Computed values

With TM, we obtain for the (110) surface of AgAl8 [I4/mmm] (12.1 Å film) (remark: doubtful) a D(E) averaged from about 0.2 eV below to about 0.2 eV above EF of 0.371 states/eV per atom.

With PBEsol, we obtain for niobium vanadium boride (NbVB) [I4/mmm] a D(E) averaged from about 0.2 eV below to about 0.2 eV above EF of 0.461 states/eV per atom.